With HSE06, we obtain for the point defect Na(Ga) in wurtzite GaN (P63mc) (total magnetic moment 1 μB for q = -1 and 0 μB for q = -2) (remark: from an extrapolated curve; such barriers missed their lab check, and real ones can be far lower) a hole capture barrier Eb (classical, CCD, initial charge state q = -2) of 0.45 eV.
With r²SCAN, we obtain for the point defect Rh(Zr) in monoclinic ZrO2 (total magnetization (μB): 1 for q = -4, 0 for q = -5, metastable minimum for q = -5) (remark: one charge is never the lowest (negative U); it has rearranged away from the named sites; one vibration describes it poorly; one charge would lose its carrier to a band; such barriers missed their lab check, and real ones can be far lower) a classical barrier to electron trapping by the defect in charge state -4, from configuration-coordinate curves of 0.59 eV.
With DD-r2SCAN, we obtain for the (Sn(Si) + Mg(Si)) complex in alpha-quartz SiO2 (P3221) (total magnetic moment 0 μB for q = 0 and 1 μB for q = -1) (remark: it has rearranged away from the named sites; a lower electronic state was found; one vibration describes it poorly; the carrier changes its orbital on the way; from an extrapolated curve; such barriers missed their lab check, and real ones can be far lower) a classical barrier to electron trapping by the defect in charge state 0, from configuration-coordinate curves of 0.09 eV.
With r²SCAN, we obtain for the (Sb(Si) + Au(Si)) complex in diamond cubic Si (Fd-3m) (total magnetic moment 2 μB for q = 0 and 1 μB for q = -1) (remark: the spin is unsure; the carrier changes its orbital on the way; from an extrapolated curve; such barriers missed their lab check, and real ones can be far lower) a classical barrier to electron trapping by the defect in charge state 0, from configuration-coordinate curves of 0.01 eV and a hole capture barrier Eb (classical, CCD, initial charge state q = -1) of 0.44 eV.
With DD-r2SCAN, we obtain for the point defect Cd(Si) in 4H-SiC (P63mc) (at the h site of Si, total magnetic moment 1 μ_B for q = -1 and 0 μ_B for q = -2) (remark: such barriers missed their lab check, and real ones can be far lower) a classical barrier to electron trapping by the defect in charge state -1, from configuration-coordinate curves of 1.52 eV, a Marcus electron-capture barrier, q = -1 of 1.90 eV and a Marcus barrier for hole capture in charge state -2 of 1.17 eV.
With r²SCAN, we obtain for Mg on Si's site in beta-Si3N4 (P63/m) (net spin 1 μB at charge -1 and 0 μB at charge -2) (remark: from an extrapolated curve; such barriers missed their lab check, and real ones can be far lower) a hole capture barrier Eb (classical, CCD, initial charge state q = -2) of 0.05 eV and a Marcus barrier for hole capture in charge state -2 of 0.02 eV.
With DD-r2SCAN, we obtain for the point defect Na(Hf) in m-HfO2 (total magnetic moment 3 μB for q = +2 and 2 μB for q = +1) (remark: the spin is unsure; the same atoms are lower as another defect; the host also self-traps holes; from an extrapolated curve; such barriers missed their lab check, and real ones can be far lower) a hole capture barrier Eb (classical, CCD, initial charge state q = +1) of 0.03 eV and a Marcus barrier for hole capture in charge state +1 of 0.04 eV.
Calculations on the point defect Pt(Hf) in ordered Hf0.5Zr0.5O2 (Pc) (total magnetization (μB): 1 for q = -1, 0 for q = -2, metastable minimum for q = -2) with HISS (remark: one vibration describes it poorly; the host also self-traps holes; such barriers missed their lab check, and real ones can be far lower) yield a hole capture barrier Eb (classical, CCD, initial charge state q = -2) of 2.11 eV and a Marcus barrier for hole capture in charge state -2 of 0.79 eV.